{"compound": "TaP", "space_group": "I41md", "method": "DFT (PBEsol)", "lowest q = 0 optical phonon frequency ν_opt (minus sign if imaginary) [cm⁻¹]": 141.6}
{"compound": "ordered GaP₀.₈As₀.₂", "space_group": "R3m, No. 160", "method": "PET-OMat-S (machine-learned potential)", "lowest q = 0 optical phonon frequency ν_opt (minus sign if imaginary) [cm⁻¹]": 50.79}
{"compound": "Cd5 S7 Se1 Zn3", "space_group": "R3m, No. 160", "method": "PET-MAD-S 1.6 (machine-learned potential)", "lowest q = 0 optical phonon frequency ν_opt (minus sign if imaginary) [cm⁻¹]": 21.42}
{"compound": "rhombohedral perovskite lanthanum gallate", "system": "-0.75% (0001) biaxial strain", "method": "DFT (PBEsol)", "lowest q = 0 optical phonon frequency ν_opt (minus sign if imaginary) [cm⁻¹]": -47.63}